Simulation summary

* zinc adatom on molybdenum (110): transition-state theory on PBEsol with r2SCAN+rVV10's prefactor (remark: the same calculation in r2SCAN+rVV10 missed its lab check on barriers) rate per path of hopping in the easiest direction (25 °C) 1.4e+08 s⁻¹, rate per path of hopping in the easiest direction (100 °C) 9.4e+08 s⁻¹, rate per path of hopping in the easiest direction (250 °C) 8.3e+09 s⁻¹, rate per path of hopping in the easiest direction (400 °C) 2.8e+10 s⁻¹
* isolated Ir adatom on Rh(111) under 1.5% biaxial compressive strain: transition-state theory on r2SCAN+rVV10 with PBEsol's prefactor (remark: not checked against measurements; functionals disagree on its spin; the slab's magnetism may be an artefact) rate per path of hopping in the easiest direction (25 °C) 2.6e+09 s⁻¹, rate per path of hopping in the easiest direction (100 °C) 9.6e+09 s⁻¹, rate per path of hopping in the easiest direction (250 °C) 4.3e+10 s⁻¹
* a single Mo adatom on two layers of pseudomorphic Zn on Cu(111): transition-state theory on r2SCAN+rVV10 (remark: not checked against measurements; the adatom is metastable, as it's lower once it enters or rearranges the surface; functionals disagree on its spin; the added element's arrangement is assumed; only a scale, as the barrier is under 3 kT) rate per path of hopping in the easiest direction (100 °C) 8.2e+11 s⁻¹, rate per path of hopping in the easiest direction (250 °C) 1.6e+12 s⁻¹, rate per path of hopping in the easiest direction (400 °C) 2.4e+12 s⁻¹
* single Co adatom on clean TiC(100): transition-state theory on RPBE with r2SCAN+rVV10's prefactor (remark: the same calculation in r2SCAN+rVV10 missed its lab check on barriers) rate per path of hopping in the easiest direction (25 °C) 5.3e+08 s⁻¹, rate per path of hopping in the easiest direction (100 °C) 3.3e+09 s⁻¹, rate per path of hopping in the easiest direction (250 °C) 2.6e+10 s⁻¹, rate per path of hopping in the easiest direction (400 °C) 8.2e+10 s⁻¹
* single Pt adatom on clean TiN(100): transition-state theory on RPBE with r2SCAN+rVV10's prefactor (remark: the same calculation in r2SCAN+rVV10 missed its lab check on barriers; the program warned about an electronic state) rate per path of hopping in the easiest direction (25 °C) 4.1e+09 s⁻¹, rate per path of hopping in the easiest direction (100 °C) 1.3e+10 s⁻¹, rate per path of hopping in the easiest direction (250 °C) 4.6e+10 s⁻¹
* isolated Mo adatom on Ru(0001) under 1.5% biaxial compressive strain: transition-state theory on PBEsol with r2SCAN+rVV10's prefactor (remark: not checked against measurements) rate per path of hopping in the easiest direction (25 °C) 420 s⁻¹, rate per path of hopping in the easiest direction (100 °C) 40000 s⁻¹, rate per path of hopping in the easiest direction (250 °C) 7.2e+06 s⁻¹, rate per path of hopping in the easiest direction (400 °C) 1.3e+08 s⁻¹
* individual Al adatom on the (2×1) reconstruction of Si(100) with all dimer atoms singly H-terminated: transition-state theory on r2SCAN+rVV10 (remark: this method missed its lab check on barriers; may depend on the cell and k-mesh) rate per path of hopping in the easiest direction (25 °C) 9.1e+10 s⁻¹
* a single Cu adatom on W(110) with Ge in a quarter of its top layer: transition-state theory on r2SCAN+rVV10 (remark: not checked against measurements; the added element's arrangement is assumed) rate per path of hopping in the easiest direction (25 °C) 200 s⁻¹, rate per path of hopping in the easiest direction (100 °C) 20000 s⁻¹, rate per path of hopping in the easiest direction (250 °C) 3.8e+06 s⁻¹, rate per path of hopping in the easiest direction (400 °C) 7.1e+07 s⁻¹
* single aluminum adatom on the clean tantalum-terminated (0001) surface of θ-TaN: transition-state theory on r2SCAN+rVV10 with rev-vdW-DF2's prefactor (remark: this method missed its lab check on barriers; the slab's magnetism may be an artefact) rate per path of hopping in the easiest direction (25 °C) 6e+08 s⁻¹, rate per path of hopping in the easiest direction (100 °C) 3.5e+09 s⁻¹, rate per path of hopping in the easiest direction (250 °C) 2.5e+10 s⁻¹, rate per path of hopping in the easiest direction (400 °C) 7.7e+10 s⁻¹
* isolated Cu adatom on graphene: transition-state theory on PBEsol with r2SCAN+rVV10's prefactor (remark: the same calculation in r2SCAN+rVV10 missed its lab check on barriers; only a scale, as the barrier is under 3 kT) rate per path of hopping in the easiest direction (25 °C) 5.6e+11 s⁻¹, rate per path of hopping in the easiest direction (100 °C) 6.2e+11 s⁻¹, rate per path of hopping in the easiest direction (250 °C) 6.9e+11 s⁻¹, rate per path of hopping in the easiest direction (400 °C) 7.4e+11 s⁻¹
* isolated Ru adatom on Co(0001) under 1.5% biaxial compressive strain: transition-state theory on RPBE (remark: not checked against measurements; only a scale, as the barrier is under 3 kT) rate per path of hopping in the easiest direction (250 °C) 1.7e+11 s⁻¹, rate per path of hopping in the easiest direction (400 °C) 2.9e+11 s⁻¹
* a single Ni adatom on bare NiAl(110): transition-state theory on RPBE with r2SCAN+rVV10's prefactor (remark: the same calculation in r2SCAN+rVV10 missed its lab check on barriers) rate per path of hopping in the easiest direction (25 °C) 1.8e+06 s⁻¹, rate per path of hopping in the easiest direction (100 °C) 3.4e+07 s⁻¹, rate per path of hopping in the easiest direction (250 °C) 9.4e+08 s⁻¹, rate per path of hopping in the easiest direction (400 °C) 6e+09 s⁻¹
* single Cu adatom on monolayer MoS2 under 3% of biaxial tension: transition-state theory on HSE06//r2SCAN+rVV10 with r2SCAN+rVV10's prefactor (remark: the same calculation in r2SCAN+rVV10 missed its lab check on barriers; the program warned about an electronic state; may depend on the cell and k-mesh) rate per path of hopping in the easiest direction (25 °C) 2.3e+06 s⁻¹, rate per path of hopping in the easiest direction (100 °C) 4e+07 s⁻¹, rate per path of hopping in the easiest direction (250 °C) 1.1e+09 s⁻¹, rate per path of hopping in the easiest direction (400 °C) 6.6e+09 s⁻¹
* silicon adatom on titanium (0001): transition-state theory on RPBE with PBEsol's prefactor (remark: the same calculation in r2SCAN+rVV10 missed its lab check on barriers) rate per path of hopping in the easiest direction (25 °C) 9.9e+10 s⁻¹, rate per path of hopping in the easiest direction (100 °C) 2.3e+11 s⁻¹
* single Cu adatom on the Ta_0.75Ag_0.25 top layer of Ta(110): transition-state theory on r2SCAN+rVV10 (remark: not checked against measurements; the added element's arrangement is assumed) rate per path of hopping in the easiest direction (25 °C) 190 s⁻¹, rate per path of hopping in the easiest direction (100 °C) 20000 s⁻¹, rate per path of hopping in the easiest direction (250 °C) 3.8e+06 s⁻¹, rate per path of hopping in the easiest direction (400 °C) 7e+07 s⁻¹
* lone Ir adatom on an Al-doped Ir(111) surface (1/4 of top-layer sites substituted): transition-state theory on r2SCAN+rVV10 (remark: not checked against measurements; the added element's arrangement is assumed) rate per path of hopping in the easiest direction (25 °C) 4.8e+06 s⁻¹, rate per path of hopping in the easiest direction (100 °C) 6.8e+07 s⁻¹, rate per path of hopping in the easiest direction (250 °C) 1.4e+09 s⁻¹, rate per path of hopping in the easiest direction (400 °C) 7.3e+09 s⁻¹
* a single Rh adatom on bare tetragonal W2N(001), of the β-Mo2N type: transition-state theory on r2SCAN+rVV10 with rev-vdW-DF2's prefactor (remark: this method missed its lab check on barriers; the slab's magnetism may be an artefact; the surface is metastable, as it has a lower form) rate per path of hopping in the easiest direction (25 °C) 1.7e-07 s⁻¹, rate per path of hopping in the easiest direction (100 °C) 0.0010 s⁻¹, rate per path of hopping in the easiest direction (250 °C) 20 s⁻¹, rate per path of hopping in the easiest direction (400 °C) 4900 s⁻¹
* a single Mo adatom on Al(110): transition-state theory on PBEsol with r2SCAN+rVV10's prefactor (remark: the same calculation in r2SCAN+rVV10 missed its lab check on barriers; the adatom is metastable, as it's lower once it enters or rearranges the surface; the prefactor is assumed, and may be tenfold off) rate per path of hopping in the easiest direction (25 °C) 1.2e+06 s⁻¹, rate per path of hopping in the easiest direction (100 °C) 2.5e+07 s⁻¹, rate per path of hopping in the easiest direction (250 °C) 8.2e+08 s⁻¹, rate per path of hopping in the easiest direction (400 °C) 5.7e+09 s⁻¹
* cerium adatom on silver (111): transition-state theory on r2SCAN+rVV10 (remark: this method missed its lab check on barriers; only a scale, as the barrier is under 3 kT) rate per path of hopping in the easiest direction (25 °C) 4.6e+11 s⁻¹, rate per path of hopping in the easiest direction (100 °C) 5.2e+11 s⁻¹, rate per path of hopping in the easiest direction (250 °C) 6.1e+11 s⁻¹, rate per path of hopping in the easiest direction (400 °C) 6.6e+11 s⁻¹